| crystal | symmetry | system | functional | result |
|---|---|---|---|---|
| Cd₈Se₃Te₅ | P3m1 | - | r²SCAN | length of lattice vector a 4.527 angstrom; lattice parameter c 29.59 angstrom |
| Ir₇Mo | Fm-3m | Pd substituting for Ir (next to 12 Ir), 1/28 substitution | PBEsol | length of lattice vector a 7.679 angstrom; average of the 12 shortest interatomic distances from the doping site 2.737 angstrom; relative change in volume per atom 0.096 % |